DFT results

- TbBiTe3 (R3m), element: Te, face: (0 0 1): r2SCAN+D4 energy to create one tellurium vacancy on a crystal facet 1.97 eV
- Bi4GeTe7 (P-3m1): r2SCAN+D4 energy to create one tellurium vacancy on a crystal facet 1.52 eV